crystal  symmetry  system  theory  result
Cu0.062Zn0.938O  No. 186  disordered solid solution  r2SCAN  mean Zn–O NN distance 1.97 Å; mean Cu–O NN distance 1.98 Å
Zr0.103Ti0.897S2  No. 164  disordered solid solution  r2SCAN+rVV10  mean Ti–S NN distance 2.42 Å; mean Zr–S NN distance 2.53 Å
In0.667Sc5.333WO12  No. 148  disordered solid solution  r2SCAN  mean In–O NN distance 2.18 Å; mean Sc–O NN distance 2.13 Å
LuBiRu2O7  No. 227  disordered solid solution  r2SCAN  mean Lu–O NN distance 2.36 Å; mean Bi–O NN distance 2.46 Å
Sb2S0.312Se2.688  No. 62  disordered solid solution  r2SCAN+rVV10  mean Sb–S NN distance 2.59 Å; mean Sb–Se NN distance 2.70 Å
GaAs0.511Sb0.489  No. 216  disordered solid solution  r2SCAN+rVV10  mean Ga–Sb NN distance 2.62 Å; mean Ga–As NN distance 2.48 Å
Hg0.745Mg0.255S  F-43m  random alloy  r2SCAN+rVV10  mean Hg–S NN distance 2.55 Å; mean Mg–S NN distance 2.45 Å
CuIn0.75Al0.25Se2  No. 122  disordered solid solution  r2SCAN  mean Al–Se NN distance 2.43 Å; mean In–Se NN distance 2.61 Å
CaV0.75Zr0.25O3  Pnma  random alloy  r2SCAN+U  mean V–O NN distance 1.95 Å; mean Zr–O NN distance 2.07 Å
In2Si0.2Ge1.8O7  No. 12  disordered solid solution  r2SCAN  mean Si–O NN distance 1.63 Å; mean Ge–O NN distance 1.75 Å
AgInSe0.2Te1.8  No. 122  disordered solid solution  r2SCAN+rVV10  mean Ag–Te NN distance 2.77 Å; mean Ag–Se NN distance 2.65 Å; mean In–Te NN distance 2.80 Å; mean In–Se NN distance 2.63 Å
ZnGa1.75Al0.25O4  No. 227  disordered solid solution  r2SCAN  mean Al–O NN distance 1.93 Å; mean Ga–O NN distance 1.99 Å